| crystal | symmetry | theory | mean bond length at the Ba site for 6-fold coordination [Å] | mean bond length at the Sr site for 6-fold coordination [Å] |
|---|---|---|---|---|
| BaSrHfSe₄ | Pm | DFT-HSE06 | 3.305 | 3.287 |